Simulation summary

Within DD-r2SCANH with spin-orbit coupling, Ca2Ge7O16 [P-4b2] is found to have a theoretical bandgap of 6.73 eV. Experimentally, Ca2Ge7O16 (P-4b2) has an optical gap of 5.5 eV (powder, diffuse reflectance).
Within HSE06, Ba₂LaTaO₆ [C2/m] is found to have a theoretical bandgap of 5.12 eV.